MgMoMn2B4 (Pmmm)
functional: DFT-PBEsol
Debye temperature (elastic): 753.4 K

Sc2SbTe (Pmmn)
functional: DFT-r2SCAN
Debye temperature (elastic): 311.0 K

MgCrMn2B4 (#47)
functional: DFT-PBEsol
Debye temperature (elastic): 844.6 K

Sr2Ca2Sb2S (#139)
functional: DFT-PBEsol
Debye temperature (elastic): 269.1 K

La2PdCu (P4/mmm)
functional: DFT-PBEsol
Debye temperature (elastic): 159.1 K

MgAg2ZrSe4 (#82)
functional: DFT-HSE06
Debye temperature (elastic): 164.3 K

Sc2InS (#166)
functional: DFT-r2SCAN
Debye temperature (elastic): 377.4 K

Li2Nb2Se3S (P3m1)
functional: DFT-PBEsol
Debye temperature (elastic): 393.3 K